{"formula": "B4Hf3N4Sn5", "sg": "Cm", "xc": "AM05", "remark": "doubtful: it includes the strain energy of another functional's geometry", "alloy formation enthalpy from the Cmcm parent compounds Hf2BN and Sn2BN [meV per atom]": 66.73}